DFT results

r2SCAN meta-GGA run on Ti₆InBi(111) surface (Pm3̄) finished: workfunction = 3.7 eV